Computed values

We ran TM on Cu$_{4}$PtSr (P-6m2) and found that its volume is 15.9 Å³ per atom.
When InTi$_{3}$Zn$_{2}$ (P4/mmm) is calculated with r²SCAN (remark: without LO-TO splitting), the highest zone-center phonon frequency is 244 cm⁻¹.